r2SCAN+rVV10 run on NF3 on NH2/NH-covered amorphous Si3N4 (4.3 and 4.3 per nm², respectively), coverage 0.86 per nm², intact (remark: one small patch, and a learned potential made the glass; the surface is metastable, as it has a lower form; at best metastable, as a reacted form is lower in r2SCAN+rVV10) finished: shortest nonbonded F···H distance between adsorbate F and surface H = 2.27 Å, largest-magnitude change in F-N bond length on adsorption (signed) = 0.013 Å